Computed values

a-SiO2 with 4.1 surface OH sites per nm², etch step (*O)2Si(OH)2 + H2O(g) + NH3(g) → (*O)Si(OH)3 + *OH + NH3(g) (H2O breaking the Si-O back bond, with NH3 as the proton's relay; once the site has reacted with 1 H2O), at the Si that starts bonded to O at 1.61, O at 1.63, O at 1.63 and O at 1.63 Å, whose 1.63 Å bond breaks, 1.45 nm² cell; transition-state theory on HSE06-D3(BJ)//r²SCAN+rVV10 with a ωB97M-V cluster correction (remark: r2SCAN+rVV10 missed its lab check on barriers; a higher saddle may lie on the way; one patch of a glass that a learned potential made; one site of one small amorphous model; the products lie above the transition state; the surface is metastable, as it has a lower form); log10(k/s⁻¹) for barrier crossing from the adsorbed state at 25 °C -7.6; log10(k/s⁻¹) for barrier crossing from the adsorbed state at 250 °C 0.8; log10(k/s⁻¹) for barrier crossing from the adsorbed state at 600 °C 5.4
gas-phase reaction MoH2Cp2 + Si(OH)(OSiH3)3 → MoH(OSi(OSiH3)3)Cp2 + H2, second reactant: a molecular model of a lone silanol; surface modeled: silica; PBE0-D3(BJ)//ωB97X-D3(BJ) (remark: not checked against measurements); molar reaction enthalpy Δ_rH at T = 298 K -9.8 kJ mol⁻¹
YF3 surface with (010) orientation, reaction Y* + PMe3(g) → Y(PMe3)* at a top Y atom (originally bonded to 8 F), 1.66 nm² cell; rev-vdW-DF2//r²SCAN+rVV10 (remark: not checked against measurements); ligand-uptake reaction energy -0.93 eV
clean gold (111) surface, ordered monolayer of the alkyne C10H18 (R-C≡CH → RCC* + ½ H2, R = octyl), 4.58 molecules per nm², 1 per cell; BEEF-vdW on rev-vdW-DF2 geometries (remark: not checked against measurements; without the herringbone reconstruction); energy change per molecule on reaction of the gas with the uncoated surface (negative if energy is released) 0.20 eV; work function of the bare surface 5.34 eV
bare Ru(0001), Si atom (in C4H11OSi; bonded to O and 2 C, and to 2 Ru of the surface) of reacted SiMe3(OEt) (split into C4H11OSi (on Ru) and CH3 (on Ru)), coverage 0.99 per nm²; r²SCAN ΔSCF on r²SCAN+rVV10 geometries (remark: not checked against measurements; other products may be lower); core-level Si 2p3/2 binding-energy shift (relative to Si bonded to O and 3 C in gaseous SiMe3(OEt), after adding the adsorbate-free surface's work function) -1.33 eV; initial-state part of the Si 2p3/2 shift (relative to Si bonded to O and 3 C in gaseous SiMe3(OEt), after adding the adsorbate-free surface's work function) 1.42 eV; final-state (screening) part of the Si 2p3/2 shift (relative to Si bonded to O and 3 C in gaseous SiMe3(OEt), after adding the adsorbate-free surface's work function) -2.75 eV
β-Si3N4(0001) with 6.0 NH2 and 6.0 NH per nm², band of the symmetric N-H stretch of weakly hydrogen-bonded NH2 bonded to Si (3 modes per cell) at the reacting site before the step N-H* + Si(nPr)Cl3 → N-Si(nPr)Cl2* + HCl, 1.5 nm² cell; rev-vdW-DF2 (remark: not checked against measurements); integrated IR absorption intensity per cell, polarised along the surface normal 0.1 km/mol
Zn at the Σ17 (410)[001] symmetric tilt grain boundary in fcc Cu, 1.26 solute atoms per nm²; r2SCAN (remark: this method missed its lab check); lowest segregation energy E_seg,min with respect to the most stable solute site in bulk Cu (negative if bound) -0.19 eV
amorphous HfO2 with 6.7 F/nm², ligand transfer F* + HCl → Cl* + HF, which hands Cl to a top Hf atom (originally bonded to 5 F and 1 O), 1.19 nm² cell; transition-state theory on RPBE//r²SCAN+rVV10 (remark: r2SCAN+rVV10 missed its lab check on barriers; a lower path may exist; one patch of a glass that a learned potential made; the barrier may be largely the molecule's release from another site; the products lie above the transition state; the surface is metastable, as it has a lower form); log10(rate/s⁻¹) per free site, from the gas at 1 Torr and 150 °C -2.7; log10(rate/s⁻¹) per free site, from the gas at 1 Torr and 250 °C -1.7; log10(rate/s⁻¹) per free site, from the gas at 1 Torr and 350 °C -1.0
reaction ScCl* → Sc* + Cl* on Sc/Si-terminated ScSi(010) (axes c < a < b); harmonic transition-state theory on r²SCAN+rVV10//rev-vdW-DF2 (remark: the same calculation in rev-vdW-DF2 missed its lab check on barriers; the program warned about an electronic state); log10 k_fwd (s⁻¹) at 200 °C 3.7; log10 k_fwd (s⁻¹) at 300 °C 5.3; log10 k_fwd (s⁻¹) at 400 °C 6.4; 300 °C reverse rate constant per site at unit coverages, log10(k/s⁻¹) 11.6
O_i in a melt-quenched a-InGaZnO4 model, dT/dt = -270 K/ps during the quench, mean over sites; HSE06 (remark: a learned potential made the glass; not checked against measurements, and a related check on crystals missed; the RPA puts such levels lower in energy); trap depth E_c − E_t (2-/0) 1.04 eV
EI fragmentation Zn(CF3)2 + e⁻ → [CF3]⁺ + Zn(CF3) + 2e⁻ (gas phase); r²SCAN-D4//ωB97X-D3(BJ) (remark: not checked against measurements); E_th (thermochemical, 0 K) 11.93 eV
monoclinic ZrO2, complex of N incorporated on the O sublattice and an interstitial H atom, charge -1, spin 1/2, on the O site with 3 Zr at a mean 2.09 Å, about C1 symmetry, nucleus: O with 4 Zr at 2.14 to 2.28 Å, 2.21 Å from the atom with the most spin; DD-PBE0 on HSE06 geometries (remark: this charge is never the stable one); isotropic ¹⁷O HFCC 1.54 MHz; anisotropic ¹⁷O hyperfine coupling constant b (A∥ = a + 2b) -5.36 MHz; nuclear quadrupole coupling constant of ¹⁷O -0.34 MHz; local spin population from Voronoi analysis 0.067 electrons
cubic V (Im-3m, No. 229), O–vacancy complex; r2SCAN (remark: not checked against measurements; run without spin, though r2SCAN would give the crystal moments); log10 of the vacancy-to-host-atom ratio at which half of the oxygen is trapped at 100 °C -5.4; log10 of the vacancy-to-host-atom ratio at which half of the oxygen is trapped at 400 °C -3.1; log10 of the vacancy-to-host-atom ratio at which half of the oxygen is trapped at 800 °C -2.1
B–O bond cleavage in B(OH)2-OSi(OH)3 (a borosilicate glass cluster model) by HF in aqueous solution, 3 further explicit waters, etchant at 1 mol/L, associative path; LC-ωPBE-D3(BJ)/SMD//B3LYP-D4 (remark: this method missed its lab check; in ωB97M-V/SMD it lies below a neighboring minimum, so is no barrier from that side); ΔG(separated reactants → TS2) at 25 °C (H transfer) 27.8 kJ mol⁻¹
Σ3 asymmetric tilt GB in fcc Ir, (44-5) plane of one grain facing (-2-27) of the other, tilt axis [1-10]; PBEsol (remark: not checked against measurements); separation work 4.87 J/m²
La-doped polar orthorhombic Hf0.5Zr0.5O2 (Pca2₁) with La on 6.25% of cation sites and charge-compensating vacancies on 1.56% of O sites, (111) film at -1% biaxial strain, one quasi-random Hf15Zr15La2O63 cell, single domain, axis 1 the long one and 3 along the polarization as counted from fluorite; PBEsol (remark: not checked against measurements); piezoelectric constant e33 -1.57 C m⁻²; piezoelectric constant e31 -1.25 C m⁻²; piezoelectric constant e32 -1.61 C m⁻²; piezoelectric constant e15 -0.28 C m⁻²; piezoelectric constant e24 0.69 C m⁻²